Computed values

ωB97M-V/SMD//B3LYP-D4 run on scission of the Si-N bond of Si(NH2)(OH)2-N(SiH3)2 (a Si3N4 model cluster) by HF2⁻ in aqueous solution, 3 further explicit waters, etchant at 1 mol/L, associative path (remark: this method missed its lab check) finished: electronic energy of adduct INT3 minus the sum of the electronic energies of the isolated reactants = -53.1 kJ/mol, relative electronic energy of TS4 (Si–N bond breaking, separated reactants set to zero) = -46.3 kJ/mol, Eel(product complex) − Eel(separated reactants) = -130.9 kJ/mol
HSE06-D3//r²SCAN+rVV10 run on NF3 on amorphous Al2O3 with fluorine at 7.2 per nm², coverage 0.90 per nm², reacted: split into NO (with O from the surface, unbound) and 3 × F (on Al), 3 F-N bonds opened (remark: not checked against measurements; one small patch, and a learned potential made the glass; the surface is metastable, as it has a lower form; other products may be lower) finished: energy change on reactive adsorption of the gas-phase molecule (negative if exothermic) = -4.42 eV
ωB97M-V//ωB97X-D3(BJ) run on unimolecular decomposition of the free CaBr cation to Br + Ca⁺ (remark: not checked against measurements) finished: dissociation energy D_0 = 3.61 eV
LAK run on Lu2Au2In (P4/mbm), r2SCAN structure finished: resistivity–mean free path product for transport along a, constant-λ approximation = 27.7 ×10⁻¹⁶ Ω m², (ρ₀λ)_c, constant mean free path = 8.89 ×10⁻¹⁶ Ω m², ρλ product (constant mean free path, from the direction-averaged conductivity) = 16.2 ×10⁻¹⁶ Ω m²
RPBE run on Ga dangling bond back-bonded to three N atoms near the interface of SiO2 on the polar faces of Al0.25Ga0.75N, 0.6 Å into the Al0.25Ga0.75N from interface 1, the metal face, (0001), of Al0.25Ga0.75N against SiO2, total charge 0, reaction: Ga• + HCl → Ga-Cl + H (remark: one path at one site in one model; the released atom ends up bonded, not free; an end point may not be fully relaxed; may include a change elsewhere in the stack; the path dips below its start; not checked against measurements) finished: energy of the initial state with respect to the neutral dangling bond plus free HCl = 1.19 eV
r²SCAN + spin-orbit coupling run on HgCd2 (I4/mmm), r2SCAN structure finished: specific Sharvin conductance, (001) plane = 0.609 ×10¹⁵ S/m², specific Sharvin conductance, (100) plane = 0.615 ×10¹⁵ S/m², specific Sharvin conductance, (110) plane = 0.629 ×10¹⁵ S/m², specific Sharvin conductance, (101) plane = 0.643 ×10¹⁵ S/m², specific Sharvin conductance, (111) plane = 0.645 ×10¹⁵ S/m²
HSE06 on r²SCAN+rVV10 geometries run on Lu-doped rocksalt Al0.75Sc0.25N with 4.17% of the cation sites substituted, stress-free, one quasi-random Al34Sc12Lu2N48 cell (remark: not checked against measurements) finished: VBM relative to wurtzite, aligned at the anions = 1.25 eV, conduction band minimum relative to that of the wurtzite phase, anion-aligned = -0.90 eV
DD-r²SCAN run on zinc blende SiGe (F-43m), point defect V_Ge, an ordered alloy, net spin 1 μB at charge -1 and 2 μB at charge -2 (remark: the same atoms are lower as another defect; the spin is unsure) finished: mass-weighted displacement ΔQ between charge states -1 and -2 = 3.20 amu^½ Å, maximum ionic displacement between the -1 and -2 charge states = 0.19 Å
r²SCAN run on monoclinic Hf0.5Zr0.5O2 (P21/c) alloyed with Al and Ta at 6.25% and 6.25% of the metal sites, respectively, clamped to the polar phase's (001) plane at -2% biaxial strain, in its own lowest orientation, one quasi-random Hf14Zr14Al2Ta2O64 cell (remark: not checked against measurements) finished: shortest edge length of the pseudo-cubic unit cell = 4.910 Å, middle pseudocubic lattice parameter = 5.168 Å, longest pseudocubic lattice parameter = 5.351 Å
r²SCAN on r²SCAN+rVV10 geometries run on clean monoclinic HfO2(001) surface, Cl atom (in ClMoO2; bonded to Mo, and to Hf of the surface) of reacted MoO2Cl2 (split into ClMoO2 (on Hf and O) and Cl (on Hf)), coverage 0.95 per nm² (remark: the surface is metastable, as it has a lower form; other products may be lower) finished: Bader charge on Cl in the ground state = -0.62 e, final-state Bader charge of Cl, including the core-hole charge = 0.05 e, extra electrons in the adsorbate's Bader volumes with the core hole relative to the ground state (overestimate of charge transfer) = 0.27
rev-vdW-DF2 run on SiF adlayer on Si-terminated TiSi2 (C54) (111), 1.36 nm² cell (remark: not checked against measurements; the surface itself rearranges; lies above a mixture of thinner and denser layers in rev-vdW-DF2) finished: coverage-dependent average formation energy per adsorbate, θ = 2.9 nm⁻², relative to HF, SiH4 and H2 in the gas phase = -1.43 eV, coverage-dependent average formation energy per adsorbate, θ = 10.3 nm⁻², relative to HF, SiH4 and H2 in the gas phase = -1.35 eV
r²SCAN+rVV10//rev-vdW-DF2 run on reaction MoO(PhEt)* → Mo(PhEt)* + O* on Mo(111), PhEt: ethylbenzene (remark: the same calculation in rev-vdW-DF2 missed its lab check) finished: activation energy from the adsorbed reactant = 0.88 eV